First-principles data

Al<sub>3</sub>PdSr in I4mm, No. 107 | r²SCAN+rVV10 | enthalpy of formation -0.6 eV/atom
Ca<sub>3</sub>InO in Pm-3m, No. 221 | DFT-LDA (remark: doubtful: it includes the strain energy of another functional's geometry) | enthalpy of formation -1.6 eV/atom
In<sub>3</sub>Se<sub>4</sub> in Fd-3m, No. 227 | HSE06 hybrid DFT | enthalpy of formation -0.5 eV/atom
La2Zn3Al6 in P-62m | DFT (PBEsol) | enthalpy of formation -0.4 eV/atom
AuBaScTe<sub>3</sub> in P2<sub>1</sub>/m, No. 11 | HSE06 hybrid DFT | enthalpy of formation -1.3 eV/atom
Co<sub>4</sub>GaInY<sub>4</sub> in C2, No. 5 | MACE-MPA-0 (machine-learned potential) | enthalpy of formation -0.4 eV/atom
B<sub>2</sub>Pd<sub>3</sub> in R-3c, No. 167 | HSE06 hybrid DFT | enthalpy of formation -0.2 eV/atom
Bi<sub>2</sub>InSbTe<sub>6</sub> in Imm2, No. 44 | BEEF-vdW (remark: doubtful: it includes the strain energy of another functional's geometry) | enthalpy of formation 0.0 eV/atom
silver tetraiodomercurate in I-42m, No. 121 | DFT (PBEsol) | enthalpy of formation -0.4 eV/atom
Mg3Y3Cu2Ga in P-62m | r²SCAN+D3(BJ)-ATM | enthalpy of formation -0.3 eV/atom
Ag<sub>2</sub>AlGaSSe<sub>3</sub> in P1, No. 1 | HSE06 hybrid DFT | enthalpy of formation -0.7 eV/atom
Cs2Hg3Ge2S8 in P-1 | TM (remark: doubtful: it includes the strain energy of another functional's geometry) | enthalpy of formation -0.6 eV/atom
AuCu<sub>2</sub>In<sub>4</sub> in C2/m, No. 12 | DFT-LDA | enthalpy of formation 0.0 eV/atom
LaP<sub>2</sub>Sc in R-3m, No. 166 | HSE06 hybrid DFT (remark: doubtful: it includes the strain energy of another functional's geometry) | enthalpy of formation -1.7 eV/atom
MoTe<sub>4</sub>W in Pmn2<sub>1</sub>, No. 31 | rev-vdW-DF2 | enthalpy of formation -0.2 eV/atom
Ni3AgAl4 in R3m | SevenNet-0 (machine-learned potential) | enthalpy of formation 0.0 eV/atom